With B3LYP-D4/C-PCM, we obtain for the transition state in the aqueous cleavage of the Sc-O bond of ScF2(H2O)-OSc(OH)2(H2O) (a cluster model of Sc2O3) by acid hydrolysis with H3O⁺ (3 further explicit waters, etchant at 1 mol/L, hydrolysis; at this point: Sc-O breaks) an imaginary-mode frequency νi (magnitude) of 84 cm⁻¹.
With r²SCAN + harmonic transition-state theory, we obtain for diffusion of interstitial P in Mo₃Si (trimolybdenum silicide) [Pm3̄n, cubic] (P2 pressure of 1 bar, dilute limit assumed, compound phases excluded) (remark: not checked against measurements) a log₁₀[Φ/(atoms m⁻¹ s⁻¹)] at 100 °C of -45.1, a log₁₀[Φ/(atoms m⁻¹ s⁻¹)] at 400 °C of -17.2 and a log₁₀[Φ/(atoms m⁻¹ s⁻¹)] at 800 °C of -4.3.
With optB86b-vdW on r²SCAN geometries, we obtain for Cr diffusing by the vacancy mechanism in Ti₂CN [I4₁/amd, tetragonal] (ordered compound, not a random alloy, X_Ti–V_Ti pair (X = migrating atom)) (remark: the same calculation in r2SCAN missed its lab check) a diffusion activation energy at constant vacancy concentration of 3.96 eV.
Calculations on a 6-atom Sn cluster adsorbed on Si(111) whose top Si atoms each carry one CH₃ (before reaction with the surface) with DFT-PBEsol (remark: the same calculation in r2SCAN+rVV10 missed its lab check) yield a heaped or upright minus flat-lying energy difference of -1.58 eV.
Calculations on Tc on Si's site in alpha-quartz SiO2 [P3221] (net spin 3 μB at charge 0 and 4 μB at charge -1) with DD-r²SCAN (remark: such values missed their lab check) yield a vertical luminescence energy for conduction-band electron capture, initial defect charge 0 of 2.57 eV, a vertical defect-to-conduction-band transition energy, initial charge -1 of 6.08 eV, an Eem for hole capture at q = -1 (vertical, if radiative) of 4.50 eV and a vertical excitation energy from the VBM to the defect level, initial charge state 0 of 8.01 eV.
Calculations on the reaction Si-Si + HCl → Si-Cl + H-Si of one molecule with one Si-Si bond in hydrogenated amorphous silicon, with 10% H (modelled as H12Si108) (at one 2.41 Å bond picked as typical, with the attacked Si bonded to 4 Si, and the leaving Si to 4 Si at angles of 90°, 107° and 118° to the bond) with transition-state theory on r²SCAN+rVV10 (remark: not checked against measurements; a learned potential made the glass; other bonds change too; some cells of the glass have a lower form; the highest of 2 saddles; no tunnelling or back reaction) yield a log₁₀ k_eff (effective rate per bond in s⁻¹, equilibrium with 1 bar gas, 400 °C) of 2.3 and a log₁₀ k_eff (effective rate per bond in s⁻¹, equilibrium with 1 bar gas, 900 °C) of 4.1.
Calculations on gaseous PdF4 (name: palladium tetrafluoride) with binary-encounter-Bethe (BEB) theory on G0W0 levels//ωB97X-D3(BJ) (remark: not checked against measurements) yield a maximum total ionisation cross section by electron impact of 9.53 Å² and an electron energy at the peak of the ionisation cross section of 114 eV.
Calculations on gaseous LaCl3(PMe3) (name: trichloro(trimethylphosphine)lanthanum) with ωB97X-D3(BJ) yield a lanthanum–chlorine distance (centre to ligand) of 2.628 Å, a r(La-P) of 2.916 Å, a Cl–La–Cl interatomic angle of 119 °, a smallest Cl–La–P bond angle of 83 ° and a maximum bond angle θ(Cl-La-P) of 85 °.
Calculations on random substitution of cobalt by silicon in Co₂Si (dicobalt silicide) [Pnma, orthorhombic] (starting from ferromagnetic order, with defects on 18% of cobalt positions, or 12.0 out of 100 sites in the crystal) with DFT-PBEsol (remark: any ferromagnetism of this host is weak, and may not be real; a cell changed shape, which a film might not allow) yield a N(EF) of 0.67 states/(eV atom).
With LAK on r²SCAN geometries, we obtain for an O atom (bonded to 1 In, 1 Ga and 1 Zn; 3.33 Å from the defect) at an O vacancy holding one H (charge -1; as H on metal; the missing O was bonded to 1 In, 1 Ga and 2 Zn; nearest metals In at 1.7 Å, Zn at 2.1 Å, Zn at 2.2 Å, Ga at 2.6 Å and Ga at 3.5 Å) in amorphous In-Ga-Zn-O (In:Ga:Zn = 1:1:2) (remark: such values missed their lab check; a learned potential made the glass; metals trap two of the electrons, and in HSE06 such forms are almost never as stable as charge +1) a ¹⁷O quadrupole coupling constant (C_Q) of -3.08 MHz.
Calculations on the reaction Al(CH3CH(CH2)CH3)(EtCp)* → Al(CH3CH(CH2)CH3)* + (EtCp)* on Al-terminated NiAl(100) with optB88-vdW//rev-vdW-DF2 (remark: the same calculation in rev-vdW-DF2 missed its lab check; an adsorbate's ring lies on the surface, and has nearly left its metal; no saddle, as the path falls straight to the products) yield an activation energy along the proposed path, from the adsorbed reactant of 0.21 eV.
Calculations on thermal ALD of MoSi₂ by sequential Mo(PF₃)₆ and then SiH₃N(CH₃)₂ exposures on Mo/Si-terminated tetragonal-phase MoSi₂(110) (doses: 10 Pa for 2 s then 100 Pa for 10 s, with 5 s purges) with a mean-field microkinetic model on RPBE//rev-vdW-DF2 (worse than guessing on published processes) (remark: this model missed its lab check; no growth of MoSi2, with solid Si3N4 favoured; that may be false, as this functional puts deposition too far uphill) yield a net Mo loading per cycle at T = 100 °C of 0.00 atoms/nm² and a net Si loading per cycle at T = 100 °C of 0.00 atoms/nm².
With B3LYP-D4/C-PCM, we obtain for the first intermediate in the aqueous cleavage of the Si-N bond of Si(NHSiH3)(NH2)2-NHSiH3 (a cluster model of silicon nitride) by HF with HCl (3 further explicit waters, etchant at 1 mol/L, its parts already together, associative path; at this point: adduct) a r(Si–N_leaving) of 1.721 Å, a new-bond length d(Si–F) of 1.724 Å and a ∠(new ligand–central atom–leaving group) of 90 °.
Calculations on the gas-phase ion-pair formation e⁻ + SiF2(NHtBu) → SiF2⁻ + NHtBu⁺ (rearranged) + e⁻ with CCSD(T)//ωB97X-D3(BJ) (remark: not checked against measurements) yield a thermochemical threshold at 0 K of 7.11 eV.
Calculations on the gas-phase abstraction reaction of F atoms with AlH(CH₃)₂ to give AlH(CH₂)(CH₃) and HF with PBE0-D3(BJ)//ωB97X-D3(BJ) yield a ΔH_rxn at 298 K of -149.8 kJ/mol.
Calculations on the As_{O} defect in monoclinic hafnium oxide (O_3c site, defect charge +5, As relaxed to an interstitial-like position next to the vacated site, n_def = 1×10²⁰ cm⁻³, without scattering by free carriers, averaged over x, y and z) with PBEsol (partly with r²SCAN force constants) + T-matrix and Boltzmann transport (remark: the same calculation in r2SCAN missed its lab check on dopants that give free carriers; the defect's scattering is probably a little low; the host's anharmonic force constants fit less well than usual) yield a lattice thermal conductivity at 300 K with a boundary scattering length of 20 nm of 3.89 W/m·K, a lattice thermal conductivity at 300 K with a boundary scattering length of 100 nm of 5.40 W/m·K and a lattice thermal conductivity at 300 K with a boundary scattering length of 1000 nm of 7.30 W/m·K.
Calculations on the Ca_{Al}–V_{Al} complex in wurtzite aluminum nitride (μ_tot(q = -2) = 2 μB, μ_tot(q = -3) = 1 μB, q = -2 in a metastable atomic configuration) with DFT-r2SCAN (remark: the pair isn't bound at some charges; from an extrapolated curve; such barriers missed their lab check, and real ones can be far lower) yield a classical barrier for electron capture at charge state -2 (configuration-coordinate diagram) of 1.96 eV.
With DFT-HSE06, we obtain for the Hf_{Al}–Oᵢ complex in sapphire (alumina) (charge 0, spin 1/2, about C1 symmetry, nucleus: O with 2 O at 1.88 to 2.12 Å, 2 Al at 1.89 to 1.91 Å and 1 Hf at 2.08 Å, part of the defect, 1.88 Å from the atom with the most spin) (remark: this charge is never the stable one) an a_iso(¹⁷O) of -115 MHz, an anisotropic part b of the ¹⁷O hyperfine interaction (A∥ = a_iso + 2b) of -69.5 MHz, a ¹⁷O quadrupolar coupling constant CQ of -6.10 MHz, a quadrupole asymmetry parameter of 0.49, a net spin within the atom's Voronoi cell of 0.400 electrons and a local s-channel spin population (PAW-sphere projection) of 0.016 electrons.
With PBE0-D3(BJ)//ωB97X-D3(BJ), we obtain for the gas-phase adduct of RhCl₃ with H₂O₂ preceding protonolysis to Rh(OOH)Cl₂ and HCl (singlet state) (remark: not checked against measurements; a ground state's spin is unsure) an enthalpy at 298 K with respect to the infinitely separated reactants of -94.8 kJ/mol.
With r²SCAN+rVV10//rev-vdW-DF2, we obtain for H(ads) on CoAl(110) with Al/Co termination and 6.6 Cl(ads) per nm² already present (A = 0.91 nm²) (remark: the same calculation in rev-vdW-DF2 missed its lab check on clean surfaces; the slab's lower magnetic state isn't used) a formation energy relative to H₂(g) of -0.65 eV and a change in adsorption energy relative to the clean surface (positive = weaker binding) of 0.21 eV.
With DFT-r2SCAN, we obtain for an O atom (bonded to 1 In and 2 Zn; 3.72 Å from the defect) at an O vacancy holding one H (charge +1; as H on metal; the missing O was bonded to 2 In and 2 Zn; nearest metals Zn at 1.9 Å, In at 2.1 Å, In at 2.2 Å, Zn at 2.7 Å and Zn at 3.4 Å) in amorphous ternary oxide containing indium and zinc in a mole ratio of 1 to 2 (remark: such values missed their lab check; a learned potential made the glass; includes a lasting rearrangement of the glass) a ¹⁷O quadrupole coupling constant (C_Q) of 4.45 MHz and a η (EFG) of 0.16.
With DD-r²SCAN, we obtain for the Hg_{Ge} defect in alpha-germanium (lowest-energy configuration for each charge state) (remark: the spin is unsure) a relaxation volume ΔV_rel of the 0 charge state of 10.2 Å^3, a dE_f/dε for biaxial strain in the (001) plane, tension positive, q = 0 of -61 meV/%, a strain derivative of the defect formation energy for uniaxial stress along [110] (tensile strain positive), charge state 0, minimum over defect orientations of -57 meV/% and a highest slope of formation energy vs. tensile strain among defect orientations, uniaxial stress along [110], charge 0 of -3 meV/%.
Calculations on the reaction (CH3)2NNH2* → N(CH3)2* + NH2* on Ir(111) precovered with 3.1 acac per nm² (1.61 nm² cell, acac: acetylacetonate) with rev-vdW-DF2 (remark: the layer has a lower arrangement that the search missed; the layer rearranges into a higher form than its reference, and a lower one may exist; the search may have missed a lower arrangement of the layer) yield a length of the breaking N-N bond at the TS of 1.85 Å, an absolute value of the transition-state imaginary frequency, frozen slab of 312 cm⁻¹, a net Bader charge of the adsorbate at the transition state of 0.01 e and a ZPE difference between transition state and initial state of -0.02 eV.
Calculations on an O atom (neighbours Ga at 1.90 Å (which has 4 O), Zn at 1.98 Å (4 O), Zn at 1.99 Å (4 O), Zn at 2.03 Å (4 O)) in amorphous Ga-Zn oxide (Ga:Zn = 1:1) (defect-free, quenched sample 7, 1 eV broadening, energy scale calibrated to ZnO's measured peak) with LAK with a full core hole on r²SCAN geometries (remark: not checked against measurements; a learned potential made the glass) yield an O K-edge XANES peak height (absolute cross section, peak 1 of 2) of 1.29 Mb and a peak absorption cross section at the oxygen K edge (2nd peak out of 2) of 0.86 Mb.
With DFT-PBEsol, we obtain for AuAl₂ (purple plague) [Fm3̄m, cubic] (fluorite phase, (111)[112̄] shear deformation with the remaining strain components free to relax) (remark: the same calculation in r2SCAN missed its lab check; in r2SCAN an instability sets in before the peak) a τ_ideal (true shear stress, first peak) of 9.44 GPa.
Calculations on the B_{C}–Ga_{Si} complex in 4H-silicon carbide (4H polytype, charge 0, on the C site with 4 Si at 1.89 Å and the Si site with 4 C at 1.89 to 1.90 Å, atom: Si with 3 C at 1.87 to 1.91 Å and 1 B at 1.92 Å, 1.9 Å from the defect) with PBEsol ΔSCF on r²SCAN geometries (remark: such values missed their lab check; the frozen core may make Si's shifts 10 to 20% too large) yield a silicon 2p core-electron binding energy minus its value at the same site in the defect-free lattice of -0.57 eV and a Si 2p core-level binding energy shift relative to the average over Si sites in the perfect crystal of -0.59 eV.
Calculations on HfO₂:(Sc,Mo) in the polar Pca2₁ phase, on 12.5% and 6.25% of cation sites respectively (at zero stress, single quasirandom Hf₂₆Sc₄Mo₂O₆₄ supercell without domain walls, tensor axes: 1 long axis, 3 along P (P = 0 in fluorite)) with DFT-PBEsol (remark: not checked against measurements) yield a d33 of -2.2 pm/V, a d31 of -5.5 pm/V, a d32 of -2.2 pm/V, a d15 of -5.5 pm/V, a d24 of 7.7 pm/V and a substrate-clamped piezoelectric response d33,f along c of -4.31 pm/V.
Calculations on H_i near the a-Al₂O₃/a-Si₃N₄ interface (2.4 Å from interface 2 in a-Si₃N₄, bonded to 1 N for q = +1 and to 1 Si for q = -1, EF at the VBM of a-Si₃N₄, relative to H₂ molecules) with HISS (remark: one site in one model; its depth differs with its charge; not checked against measurements) yield a formation energy (q = +1) of -3.74 eV.
With DFT-HSE06, we obtain for polar orthorhombic (Pca21) Hf0.5Zr0.5O2 with Mg on 3.12% of the cation sites and Ta on 6.25% of the cation sites (stress-free, one quasi-random Zr15Hf14Ta2MgO64 cell) (remark: not checked against measurements) a direction-averaged optical permittivity of 4.56.
Calculations on interstitial Cl in a stack of amorphous Al2O3 between Ru(0001) electrodes (2.0 Å from the electrode's outer plane at interface 1, 10.5×10¹³ per cm²) with DFT-r2SCAN (remark: one site in one model; only its sign was checked against measurements) yield a shift of the metal/oxide barrier for electrons (positive toward higher effective work function) of -0.01 eV.
Calculations on the initial complex of NbI₅ with Al(C₂H₅)₃ on the gas-phase ligand-exchange pathway to Nb(C₂H₅)I₄ + Al(C₂H₅)₂I (singlet state) with r²SCAN-D4//ωB97X-D3(BJ) (remark: not checked against measurements) yield an enthalpy at 298 K with respect to the infinitely separated reactants of -29.7 kJ/mol.
With B3LYP-D4/C-PCM, we obtain for the intermediate in the aqueous cleavage of the Si-Si bond of SiH(SiH3)2-SiH3 (a cluster model of silicon) by HF2⁻ (no further explicit waters, etchant at 1 mol/L, direct path with no adduct; at this point: with the bond broken and a new group on the center) a Si–Si(leaving group) distance of 3.685 Å, a new-bond length d(Si–F) of 1.664 Å and a ∠(new ligand–central atom–leaving group) of 169 °.